DFT results

formula & case & functional & remark & P.E. w.r.t. the resting slab and a non-interacting projectile [eV] \\
\hline
bare W(100) & one impact of a neutral 15 eV He atom, incident along the normal, on a line that passes 1.29 Å from W at the top and 1.64 Å from W at the top, slab at 0 K, at the moment of the greatest force on the projectile & r2SCAN+rVV10 on r2SCAN geometries & not checked against measurements; one trajectory, not a mean & 11.47 \\
adsorbate-free Pt(111) & one impact of a neutral 6.8 eV Xe atom, incident at 30° from the normal, on a line that passes 0.61 Å from Pt at the top and 0.42 Å from Pt 2.3 Å below the top, slab at 0 K, at the moment of the greatest force on the projectile & RPBE on r2SCAN geometries & not checked against measurements; one trajectory, not a mean & 5.34 \\